{"formula": "PbSi5", "sg": "Fmm2", "case": "-3% uniaxial strain along [100]", "xc": "OFR2", "DOS near E_F (about ±0.4 eV) [states/eV per atom]": 0.155}
{"formula": "Nb₆Sc₂AsP₃", "sg": "No. 38", "xc": "GGA-PBEsol", "DOS near E_F (about ±0.4 eV) [states/eV per atom]": 0.526}
{"formula": "AgPSe", "sg": "No. 62", "case": "+1.6% biaxial strain in the (001) plane", "xc": "HSE06", "DOS near E_F (about ±0.4 eV) [states/eV per atom]": 0.071}
{"formula": "Bi₂SnHg", "sg": "No. 221", "xc": "GGA-PBEsol", "DOS near E_F (about ±0.4 eV) [states/eV per atom]": 0.567, "maximum zone-centre phonon frequency ω_max of the modelled cell [cm-1]": 92.30, "ΔE vs. Fm3̄m order [meV/atom]": 6.665}